DFT results

Crystal	Case	Theory	Distance from central Mg to ligand O [angstrom]	θ_O-Mg-O [degrees]
gaseous Mg(thd)⁻	singlet, anion of: (2,2,6,6-tetramethyl-3,5-heptanedionato)magnesium	ωB97X-D3(BJ)	2.104	81